formula; symmetry; system; theory; result
LiSiAsO5; P-1; -; r²SCAN; "shear modulus 43 GPa; Young modulus 112 GPa"
Na6Cu3Ti2SnO12; No. 12; -; r²SCANh; "calculated fundamental gap including spin–orbit effects 2.81 eV; crystallographic density Dx 4.72 g cm⁻³; energy relative to the most stable decomposition products 43 meV/atom"
ScMgPt2; No. 225; -; r²SCAN; total magnetic moment per atom 0.0 Bohr magnetons per atom
BaYAlTiO6; No. 8; -; r²SCAN; "crystallographic density Dx 5.67 g cm⁻³; energy relative to the most stable decomposition products 66 meV/atom; cohesive energy Ec 6.60 eV per atom"
cubic perovskite BaNbO3; -; -; r²SCAN; "difference in reflectivity between polarization directions at a wavelength of 633 nm 0 points; imaginary part of the interband dielectric function averaged over 800–2500 nm 0.2; ⟨σ_abs⟩/V over the 700–1350 nm band for a small sphere in H₂O 52.4 μm² per μm³; ⟨σ_abs⟩/V over the 400–700 nm band for a small sphere in H₂O 7.8 μm² per μm³"
beryllium hydride; No. 122; temperature: 300; Boltzmann equation in r²SCAN; "r2SCAN direction-averaged lattice thermal conductivity κL at 300 K 22.6 W/(m·K); lattice thermal conductivity along the least conductive direction at 300 K (BTE, r2SCAN) 20.89 W/(m·K); lattice thermal conductivity anisotropy ratio κ_max/κ_min at 300 K (BTE, r2SCAN) 1.13; average phonon linewidth-to-frequency ratio at 300 K from the Boltzmann transport equation with r2SCAN 3.13 %; relative coherence contribution to the lattice thermal conductivity at 300 K (BTE, r2SCAN) 1.88 %"
BeGeN2; No. 92; -; strained cells' stresses (r²SCAN); longitudinal elastic stiffness given to AMSET 369 GPa
bcc sulfur hexafluoride; No. 229; -; HSE06 with spin-orbit coupling; "HSE06 lowest direct band gap minus fundamental band gap, both including spin–orbit coupling 0.00 eV; ΔE_valley (VBM, HSE06) 0.000 meV; Rashba-like share of the spin pattern at the bottom of the conduction band (HSE06 hybrid functional) 0.00 %; Rashba contribution to the spin texture at the valence band edge (HSE06) 0.00 %"